Computed values

At the PBEsol level, wurtzite-type GaN with yttrium substituted on 16.7% of the cation sites (biaxially strained (+2%) (0001) film, single Ga₄₀Y₈N₄₈ SQS, coherent polarization reversal through the layered hexagonal phase) (remark: the same calculation in r2SCAN+rVV10 missed its lab check; real films switch at far lower fields) shows an Ec (intrinsic, max. path slope, forward) of 28.7 MV/cm and an intrinsic coercive field from the maximum slope of the switching path, backward of 28.8 MV/cm.
According to HSE06 on r2SCAN geometries, a Zn atom (bonded to 4 O at 1.91 to 1.99 Å) in a-In-Zn-O (cation ratio In:Zn = 1:3) (sample 1, generated by quenching, no defect introduced) (remark: such values missed their lab check; a learned potential made the glass) has a zinc-67 quadrupolar coupling C_Q of -11.7 MHz.
According to PBE0-D3(BJ)/SMD//B3LYP-D4, hydrolytic Si–Si scission of Si(GeH₃)₂(OH)-SiH₃, a cluster model for SiGe, in water (extra explicit H2O: 3, medium: pure water, path: associative, not the lowest found) (remark: this method missed its lab check) has a Gibbs free energy barrier at 25 °C (largest rise from the reactants or any preceding minimum) of 110.5 kJ mol⁻¹.
At the PBEsol level, an W(100) substrate with a pseudomorphic Os coating (remark: the same calculation in r2SCAN+rVV10 missed its lab check on wetting) shows an incremental formation energy per atom of layer 1 vs. unstrained bulk metal (negative values indicate wetting) of -0.40 eV, a formation energy per atom of monolayer 2 relative to the unstrained bulk metal of 1.22 eV, a formation energy per atom of monolayer 3 relative to the unstrained bulk metal of 0.81 eV, a change in surface energy on adding the first monolayer, relative to the bulk metal of -0.65 J/m^2, a per-atom atomization energy of the first adsorbed monolayer, to free atoms and the bare substrate of 9.86 eV and a subsurface burial energy of the first monolayer, per atom (negative if burial is favored) of 0.86 eV.
According to r2SCAN molecular dynamics, one impact of a neutral 25 eV Ar atom on rearranged a-Si₃N₄ slab with NH₂ and NH species (incident along the normal, aimed at a point 0.1 Å from the highest Si atom, on a line that passes 0.60 Å from H 0.7 Å above the top and 0.66 Å from N at the top, slab at 0 K, depths below the host's highest atom, negative above it) (remark: the total energy wasn't well conserved; one trajectory, not a mean; a learned potential made the glass) has an increase in potential energy at t = 36.8 fs of 5.48 eV, an increase in potential energy at t = 50.7 fs of 14.82 eV, an increase in potential energy at t = 80.8 fs of 15.52 eV, an increase in potential energy at t = 108.7 fs of 14.59 eV, an increase in potential energy at t = 153.9 fs of 14.00 eV and an increase in potential energy at t = 174.7 fs of 12.15 eV.
According to LC-ωPBE-D3(BJ)/SMD//B3LYP-D4, the aqueous oxidation of the Si-Si bond of SiH3-SiH3 (a cluster model of silicon) by H2O2 with F⁻ (3 further explicit waters, etchant at 1 mol/L, its parts already together, multistep oxidation) (remark: this method missed its lab check) has a Gibbs free energy barrier at 25 °C (largest rise from the reactants or any preceding minimum) of 124.9 kJ mol⁻¹ and a log10(k_Eyring/s⁻¹) per bond at 25 °C with 1 mol/L pre-associated etchant of -9.1.
At the HSE06 ΔSCF on r2SCAN geometries level, an O atom (neighbours Ga at 1.80 Å (which has 4 O), Zn at 1.90 Å (3 O), Zn at 1.93 Å (4 O); 2.47 Å from the defect) at interstitial H (charge -1; as H on metal; nearest metals Zn at 1.6 Å, Zn at 1.7 Å, Zn at 2.4 Å, Zn at 2.8 Å and Ga at 3.5 Å) in amorphous Ga-Zn oxide (Ga:Zn = 2:1) (remark: not checked against measurements; a learned potential made the glass; usually not the lowest form at this charge; includes a lasting rearrangement of the glass; without the cell's charged background, about 0.2 eV higher per unit of positive charge) shows a ΔBE(O 1s) relative to the O mean in the defect-free film of -0.42 eV.
At the harmonic transition-state theory on rev-vdW-DF2 level, the CoH(PF₃)₄ + H → Co(PF₃)₄ + H₂ reaction with all species adsorbed on Al/Co-terminated CoAl(110) (remark: this method missed its lab check on barriers; only an estimate, as no saddle converged) shows a base-10 logarithm of the per-site forward rate constant in s⁻¹ at 200 °C and unit coverages of 5.6, a base-10 logarithm of the per-site forward rate constant in s⁻¹ at 300 °C and unit coverages of 6.8, a base-10 logarithm of the per-site forward rate constant in s⁻¹ at 400 °C and unit coverages of 7.7 and a base-10 logarithm of the per-site reverse rate constant in s⁻¹ at 300 °C and unit coverages of 2.6.
At the ωB97M-V//ωB97X-D3(BJ) level, the gas-phase dissociative electron attachment e⁻ + Si(NMe2)3(OMe) → Si(NMe2)2(OMe) + NMe2⁻ (remark: not checked against measurements) shows a thermodynamic threshold energy at 0 K of 3.91 eV.
According to rev-vdW-DF2, an ordered monolayer of the carboxylic acid C13H23F3O2 (R-COOH → RCOO* + H*, R = 12,12,12-trifluorododecyl, H* on a surface anion) on bare monoclinic HfO2(-111) (2.29 molecules per nm², 1 per cell) (remark: this kind of calculation missed its lab check; such tilts were far too large) has a chain tilt angle from the surface normal of 66 °.
At the transition-state theory on r2SCAN+rVV10 (no better than guessing on published processes) level, the initial uptake of bis(ethylcyclopentadienyl)ruthenium after the inhibitor thiophene (100 Pa; a layer with a one-molecule gap in each cell wherever it stays) on bare Ru(0001) against amorphous Si₃N₄ having 4.3 NH₂ and 4.3 NH sites per nm² (precursor pressure at the surface 10 Pa) (remark: this method missed its lab check on sticking probabilities; first steps on ideal surfaces, not a film's selectivity; one patch of a glass that a learned potential made; the slab has a lower form; this approach missed its lab check on selectivity; uptake on Ru(0001) may be too high; uptake on Si3N4 is rough) shows a log10 of the uptake rate ratio of Ru(0001) to Si₃N₄ at 150 °C of 24.2, a log10 of the uptake rate ratio of Ru(0001) to Si₃N₄ at 250 °C of 20.5 and a log10 of the uptake rate ratio of Ru(0001) to Si₃N₄ at 350 °C of 17.8.
According to scalar-relativistic LDA, a pair of neutral Y and Ru atoms in vacuum (lowest state found, referenced to the free atoms) (remark: not checked against measurements) has an interatomic potential at 0.7 Å of 832.5 eV, an interatomic potential at 0.8 Å of 503.8 eV, an interatomic potential at 0.9 Å of 300.2 eV, an interatomic potential at 1 Å of 177.8 eV, an interatomic potential at 1.1 Å of 105.1 eV and an interatomic potential at 1.2 Å of 61.18 eV.
At the harmonic transition-state theory on r2SCAN+rVV10//rev-vdW-DF2 level, the surface reaction AlH₂(Me-amd)(ads) → AlH₂(ads) + Me-amd(ads) on Al/Sc-terminated Al₃Sc(111) (Me-amd: N,N'-dimethylacetamidinate) (remark: the same calculation in rev-vdW-DF2 missed its lab check on barriers; DFT didn't follow the whole path) shows a base-10 logarithm of the forward reaction rate constant in s⁻¹ at 200 °C of 10.3, a base-10 logarithm of the forward reaction rate constant in s⁻¹ at 300 °C of 11.2, a base-10 logarithm of the forward reaction rate constant in s⁻¹ at 400 °C of 11.7, a base-10 logarithm of the per-site reverse rate constant in s⁻¹ at 300 °C and unit coverages of 6.4 and a log10 of the reactive uptake coefficient per gas-surface collision at T = 300 °C of 0.0.
At the rev-vdW-DF2//r2SCAN+rVV10 level, the reaction H2O(g) → OH* + H* (dissociative adsorption; OH goes to the Si atom and H to the Ge atom) at neighbouring atoms of two dimers in one row (bare Si and bare Ge) on clean silicon (001) surface with a 2×1 reconstruction (2.36 nm² supercell) (remark: not checked against measurements; the adsorbed state is at another site) shows an adsorption energy before reaction (negative if bound) of -0.80 eV.
According to scalar-relativistic MP2, an isolated pair of neutral Cr and Lu atoms (lowest electronic state found, relative to the separate atoms) (remark: not checked against measurements; far from CCSD(T), as second order isn't enough) has an interatomic potential at 1.2 Å of 39.28 eV, an interatomic potential at 1.3 Å of 22.22 eV and an interatomic potential at 1.5 Å of 6.134 eV.
According to harmonic transition-state theory on RPBE//rev-vdW-DF2, the reaction CH2CC* + O* → CHCC* + OH* on Ni(111) has a base-10 logarithm of the per-site forward rate constant in s⁻¹ at 200 °C and unit coverages of -0.3, a base-10 logarithm of the per-site forward rate constant in s⁻¹ at 300 °C and unit coverages of 2.1, a base-10 logarithm of the per-site forward rate constant in s⁻¹ at 400 °C and unit coverages of 3.7 and a base-10 logarithm of the per-site reverse rate constant in s⁻¹ at 300 °C and unit coverages of 6.2.